Calculated properties

HSE06 run on Pd2P4S5O7 (#1) (remark: doubtful: the cell and its end members may not have kept one structure) finished: enthalpy of mixing ΔH_mix from the Pmna end members PdP2O6 and PdP2S6 = 5.852 meV/atom
r2SCANh run on Pd2P4SO11 (#3) (remark: doubtful: the cell and its end members may not have kept one structure) finished: enthalpy of mixing ΔH_mix from the Pmna end members PdP2O6 and PdP2S6 = 55.5 meV/atom